When LaOsGeSi [P21/m] is calculated with DFT (r2SCAN), the real part of the dielectric function at 633 nm is 7.4 and the imaginary part of the dielectric function at 633 nm is 14. We ran DFT (r2SCAN) on monoclinic Mg<sub>2</sub>Ag<sub>6</sub>Sn [C2/m] and found that its ε″ (interband, 0.5 eV) is 76, its ε″ (interband, 0.75 eV) is 58, its ε″ (interband, 1 eV) is 38, its ε″ (interband, 1.25 eV) is 32, its ε″ (interband, 1.5 eV) is 22 and its ε″ (interband, 2 eV) is 19. We ran DFT (r2SCAN) on monoclinic HfZr<sub>5</sub>C<sub>5</sub> [C2/m] and found that its density of electronic states at ε<sub>F</sub> is 0.32 per eV per atom. When monoclinic BaCoP<sub>2</sub>O<sub>7</sub> [P2<sub>1</sub>/c] is calculated with r²SCAN+U, the E<sub>f</sub> is -2.64 eV per atom. We ran DFT (r2SCAN) on In3Sn [C2/m] and found that its ε″ (interband, 3 eV) is 5.6 and its ε″ (interband, 5 eV) is 1.1. When Cu3Au-type ZrIr<sub>3</sub> is calculated with DFT (r2SCAN), the plasma frequency is 6.12 eV, the rms band velocity at the Fermi level is 5.96 ×10⁵ m/s and the ρλ is 8.32 ×10⁻¹⁶ Ω m². We ran DFT (r2SCAN) on KIr(HF2)F4 [P1] and found that its T<sub>CW</sub> is 0.23 K. We ran DFT (r2SCAN) on monoclinic BaP<sub>3</sub>NO<sub>11</sub> [P2<sub>1</sub>/c] and found that its ⟨V<sub>Bader</sub>⟩(Ba) is 25.5 Å^3, its ⟨V<sub>Bader</sub>⟩(P) is 3.0 Å^3, its ⟨V<sub>Bader</sub>⟩(N) is 5.9 Å^3 and its ⟨V<sub>Bader</sub>⟩(O) is 17.1 Å^3. When tetragonal ordered Ba<sub>0.5</sub>Sr<sub>0.5</sub>IrN [P-4m2] is calculated with DFT (r2SCAN), the density of electronic states at ε<sub>F</sub> is 0.30 per eV per atom. We ran r²SCAN shifted to the HSE06 gap on hexagonal ordered NaTa<sub>0.5</sub>Nb<sub>0.5</sub>Se<sub>2</sub> [P-6m2] and found that its calculated blueshift of the absorption onset from the bandgap is 0.63 eV, its threshold energy for direct absorption of 10 per micrometer is 1.61 eV, its α<sub>direct</sub> at λ = 589 nm is 38 per μm and its theoretical maximum power conversion efficiency of a 0.5 μm thick solar cell from direct absorption is 15.7 %. We ran DFT (r2SCAN) on tetragonal SrIr<sub>2</sub>Ga<sub>2</sub>B [P4/mmm] and found that its density of states at the Fermi level with spin-orbit coupling is 0.57 per eV per atom. We ran DFT (r2SCAN) on orthorhombic TlBa<sub>4</sub>SbO<sub>8</sub> [Cmmm] and found that its Tl-site V<sub>zz</sub> is -36.3 ×10²¹ V/m², its η<sub>Q</sub>(Tl) is 0.02, its Sb-site V<sub>zz</sub> is -0.118 ×10²¹ V/m², its η<sub>Q</sub>(Sb) is 0.47, its unsigned quadrupole coupling constant (QCC) of Sb is 1.55 MHz and its frequency of the uppermost Sb NQR line is 0.448 MHz.